Simulation summary

Al on Hf's site in monoclinic HfO2 in P21/c (in its lowest form at each charge) was studied in r2SCAN (remark: not checked against measurements), where its relaxation volume (charge -1, Fermi level at the valence band top) equals -3.3 Å³, its relaxation volume (charge -1, Fermi level at the conduction band bottom) equals -4.2 Å³, its slope of the formation energy with tensile biaxial strain in the (001) plane (charge -1, Fermi level at the valence band top) equals 147 meV/% and its slope of the formation energy with tensile strain under uniaxial stress along [100] (charge -1, Fermi level at the valence band top) equals -13 meV/%. B on Al's site next to interstitial H in wurtzite AlN in P63mc (in its lowest form at each charge) was studied in HSE06 (remark: not checked against measurements), where its relaxation volume (charge -1, Fermi level at the valence band top) equals -1.8 Å³, its relaxation volume (charge -1, Fermi level at the conduction band bottom) equals -8.8 Å³, its slope of the formation energy with tensile biaxial strain in the (001) plane (charge -1, Fermi level at the valence band top) equals -93 meV/%, its slope of the formation energy with tensile strain under uniaxial stress along [100] (charge -1, Fermi level at the valence band top, minimum over orientations) equals -66 meV/% and its slope of the formation energy with tensile strain under uniaxial stress along [100] (charge -1, Fermi level at the valence band top, maximum over orientations) equals 33 meV/%. Interstitial Ti in zinc-blende GaAs in F-43m (in the lowest form on its migration path) was studied in r2SCAN (remark: this method missed its lab check), where its relaxation volume (charge +1, Fermi level at the valence band top) equals 13.6 Å³ and its relaxation volume (charge +1, Fermi level at the conduction band bottom) equals 31.3 Å³. The point defect Ti$_\text{Si}$ in orthorhombic TiSi in Pnma, No. 62 was studied in r2SCAN (remark: it's magnetic in only some functionals), where its relaxation volume (192-site supercell) equals 7.8 Å³, its distance from the defect atom to the nearest Si atom equals 2.52 Å, its displacement of the Ti defect atom from the center of its site equals 0.24 Å, its Bader charge of the Ti defect atom equals 0.47 e and its local magnetic moment of the Ti defect atom along the cell's equals 0.85 μB.